First-principles data

AlIn3 in Pm-3m / PBE (remark: doubtful: it includes the strain energy of another functional's geometry) / energy of mixing from Al and In in the Fm-3m structure: 123.5 meV/atom
AlIn in P4/mmm / r2SCAN (remark: doubtful: it includes the strain energy of another functional's geometry) / energy of mixing from Al and In in the Fm-3m structure: 200.1 meV/atom